DFT results

CdP2H6Br2 (space group No. 12) was studied in r2SCAN+rVV10, where its formation energy per atom equals -0.3 eV/atom.
ScTaF8 (space group Pm-3m) was studied in r2SCAN+rVV10, where its formation energy per atom equals -3.6 eV/atom.
InTeI (space group P21/c) was studied in r2SCAN+rVV10, where its formation energy per atom equals -0.5 eV/atom.
Within r2SCAN+D4, AgBiSbTe4 (space group No. 160) is found to have a formation energy per atom of -0.1 eV/atom.
LaInSi (space group No. 74) was studied in DFT (r2SCAN), where its formation energy per atom equals -0.7 eV/atom.
Within rev-vdW-DF2, ZrSeS2 (space group No. 11) is found to have a formation energy per atom of -1.3 eV/atom.
LaTh2SbO4 (space group No. 123) was studied in DFT (r2SCAN), where its formation energy per atom equals -3.4 eV/atom.
Within DFT (r2SCAN), Na7O2Cl3 (space group No. 139) is found to have a formation energy per atom of -1.6 eV/atom.
Within r2SCAN+rVV10, KNa3Th2P4 (space group P-3m1) is found to have a formation energy per atom of -1.0 eV/atom.
Within DFT (PBEsol), Cu3Au-type Pt3Zn is found to have a formation energy per atom of -0.3 eV/atom.
Rb4Li2BiSb (space group Pmma) was studied in HSE06+D3, where its formation energy per atom equals -0.5 eV/atom.
Within r2SCAN+rVV10, Zr3S4 (space group No. 139) is found to have a formation energy per atom of -1.8 eV/atom.
Within DFT (r2SCAN), MgPd2Ga2Sn (space group No. 160) is found to have a formation energy per atom of -0.4 eV/atom.
Within DFT (r2SCAN), BaZn2 (space group No. 74) is found to have a formation energy per atom of -0.2 eV/atom.
Mo4As (space group P4/nmm) was studied in DFT (r2SCAN), where its formation energy per atom equals 0.0 eV/atom.
NdRh2Ge2 (space group No. 139) was studied in DFT (r2SCAN), where its formation energy per atom equals -1.0 eV/atom.
Within r2SCAN+rVV10, RbSiN2H (space group No. 64) is found to have a formation energy per atom of -0.8 eV/atom.
Within DFT (r2SCAN), ScPS (space group No. 64) is found to have a formation energy per atom of -1.6 eV/atom.
BaLaNi2C4 (space group No. 38) was studied in DFT (r2SCAN), where its formation energy per atom equals -0.2 eV/atom.
GdNi2B2C (space group No. 139) was studied in DFT (r2SCAN), where its formation energy per atom equals -0.5 eV/atom.
LaHoAl4 (space group No. 191) was studied in DFT (r2SCAN), where its formation energy per atom equals -0.5 eV/atom.
LiLa2Ir3 (space group No. 166) was studied in DFT (PBE), where its formation energy per atom equals -0.6 eV/atom.
K3Nb3O6(BO3)2 (space group P31m) was studied in r2SCAN+rVV10, where its formation energy per atom equals -2.8 eV/atom.
Fe3AlC (space group No. 166) was studied in DFT (r2SCAN), where its formation energy per atom equals 0.0 eV/atom.